r2SCAN+rVV10 predicts that SrGdCuTe2S (Cmcm, #63) has a Gd-site μ_spin magnitude (incl. SOC) of 6.95 μB. r2SCAN+U predicts that FrCoF4 (P-1) has a Co-site μ_spin magnitude (incl. SOC) of 3.04 μB. r2SCAN+U+rVV10 gives RbMnI3 (P-1, #2) a Mn-site μ_spin magnitude (incl. SOC) of 4.46 μB. DFT (r2SCAN) gives Ti2TaPd3 (Cmmm, #65) a Ti-site μ_spin magnitude (incl. SOC) of 0.54 μB. r2SCAN+U predicts that NaPuMoO4(SeO4) (I-4) has a Pu-site μ_spin magnitude (incl. SOC) of 4.28 μB and a spin contribution to the total magnetic moment with SOC of 4.84 μB per formula unit. DFT (r2SCAN) predicts that Hf3Fe2In3 (P-62m, #189) has a Hf-site μ_spin magnitude (incl. SOC) of 0.28 μB, a Fe-site μ_spin magnitude (incl. SOC) of 2.09 μB and a spin contribution to the total magnetic moment with SOC of 2.60 μB per formula unit. DFT (r2SCAN) gives Hf3Co6Ga2 (Im-3m) a Co-site μ_spin magnitude (incl. SOC) of 1.25 μB and a spin contribution to the total magnetic moment with SOC of 6.53 μB per formula unit. r2SCAN+rVV10 predicts that Rb4CeNp3S8 (R-3m) has a Ce-site μ_spin magnitude (incl. SOC) of 1.03 μB, a Np-site μ_spin magnitude (incl. SOC) of 3.51 μB and a spin contribution to the total magnetic moment with SOC of 12.60 μB per formula unit. DFT (r2SCAN) gives CeAg2UO2Te2 (P4mm, #99) a Ce-site μ_spin magnitude (incl. SOC) of 0.98 μB, a U-site μ_spin magnitude (incl. SOC) of 2.16 μB and a spin contribution to the total magnetic moment with SOC of 3.86 μB per formula unit. DFT (r2SCAN) predicts that Ra2CuWO6 (I4/mmm) has a Cu-site μ_spin magnitude (incl. SOC) of 0.66 μB. r2SCAN+U predicts that Mg2NiIrO6 (P21/c) has a Ni-site μ_spin magnitude (incl. SOC) of 1.55 μB, an Ir-site μ_spin magnitude (incl. SOC) of 0.98 μB, an O-site μ_spin magnitude (incl. SOC) of 0.15 μB and a spin contribution to the total magnetic moment with SOC of 0.81 μB per formula unit. DFT (r2SCAN) predicts that FeRhIrAl (F-43m) has a Fe-site μ_spin magnitude (incl. SOC) of 3.42 μB, a Rh-site μ_spin magnitude (incl. SOC) of 0.66 μB, an Ir-site μ_spin magnitude (incl. SOC) of 0.59 μB and a spin contribution to the total magnetic moment with SOC of 4.61 μB per formula unit. DFT (r2SCAN) gives NpTa2N5 (Cmcm, #63) a Np-site μ_spin magnitude (incl. SOC) of 1.61 μB. DFT (r2SCAN) gives Rb3PuV2O8 (P-3m1, #164) a Pu-site μ_spin magnitude (incl. SOC) of 4.12 μB and a spin contribution to the total magnetic moment with SOC of 4.85 μB per formula unit. r2SCAN+U predicts that CrTi3Sb2(PO4)6 (P1, #1) has a Cr-site μ_spin magnitude (incl. SOC) of 2.35 μB and a spin contribution to the total magnetic moment with SOC of 1.98 μB per formula unit. DFT (r2SCAN) predicts that CuIrTaO6 (P42nm) has a Cu-site μ_spin magnitude (incl. SOC) of 0.75 μB and an Ir-site μ_spin magnitude (incl. SOC) of 0.55 μB. DFT (r2SCAN) predicts that Yb4O4Se3 (C2/m, #12) has an Yb-site μ_spin magnitude (incl. SOC) of 0.70 μB and a spin contribution to the total magnetic moment with SOC of 2.95 μB per formula unit. r2SCAN+rVV10 gives KLiNpSe3 (P21/m) a Np-site μ_spin magnitude (incl. SOC) of 2.85 μB. DFT (r2SCAN) predicts that YbS2 (P-1, #2) has an Yb-site μ_spin magnitude (incl. SOC) of 0.31 μB and a spin contribution to the total magnetic moment with SOC of 0.31 μB per formula unit. r2SCAN+rVV10 predicts that Ba7AuSb2O2 (I4/mmm, #139) has an Au-site μ_spin magnitude (incl. SOC) of 0.34 μB. r2SCAN+U predicts that HgNiPuO6 (C2/c) has a Ni-site μ_spin magnitude (incl. SOC) of 1.01 μB and a Pu-site μ_spin magnitude (incl. SOC) of 0.96 μB. DFT (r2SCAN) predicts that Np3P4 (I-43d, #220) has a Np-site μ_spin magnitude (incl. SOC) of 2.84 μB, a P-site μ_spin magnitude (incl. SOC) of 0.17 μB and a spin contribution to the total magnetic moment with SOC of 8.61 μB per formula unit. r2SCAN+U predicts that TlNi(BO3)2 (R-3, #148) has a Ni-site μ_spin magnitude (incl. SOC) of 1.13 μB and a spin contribution to the total magnetic moment with SOC of 1.00 μB per formula unit. DFT (r2SCAN) predicts that TlBa2PuO6 (C2/m) has a Pu-site μ_spin magnitude (incl. SOC) of 1.11 μB. r2SCAN+rVV10 gives RbNpAu2Sb2 (P-3m1, #164) a Np-site μ_spin magnitude (incl. SOC) of 3.70 μB and a spin contribution to the total magnetic moment with SOC of 3.92 μB per formula unit. r2SCAN+rVV10 gives Gd3Au3Bi4 (I-43d, #220) a Gd-site μ_spin magnitude (incl. SOC) of 7.06 μB. r2SCAN+U+rVV10 gives Tl4CrI6 (Cccm) a Cr-site μ_spin magnitude (incl. SOC) of 3.74 μB. r2SCAN+rVV10 gives Ni2VTe3 (P21/m) a V-site μ_spin magnitude (incl. SOC) of 1.23 μB. DFT (r2SCAN) predicts that AgCrNpO6 (P-31c, #163) has an Ag-site μ_spin magnitude (incl. SOC) of 0.29 μB, a Cr-site μ_spin magnitude (incl. SOC) of 1.48 μB, a Np-site μ_spin magnitude (incl. SOC) of 1.00 μB and a spin contribution to the total magnetic moment with SOC of 1.95 μB per formula unit. DFT (r2SCAN) predicts that K2AmF7 (C2/c, #15) has an Am-site μ_spin magnitude (incl. SOC) of 3.49 μB and a spin contribution to the total magnetic moment with SOC of 3.83 μB per formula unit. DFT (r2SCAN) predicts that CaIrCu (Imma, #74) has an Ir-site μ_spin magnitude (incl. SOC) of 0.22 μB and a spin contribution to the total magnetic moment with SOC of 0.22 μB per formula unit. DFT (r2SCAN) gives Ni7Pt (Fm-3m, #225) a Ni-site μ_spin magnitude (incl. SOC) of 0.84 μB, a Pt-site μ_spin magnitude (incl. SOC) of 0.32 μB and a spin contribution to the total magnetic moment with SOC of 5.72 μB per formula unit.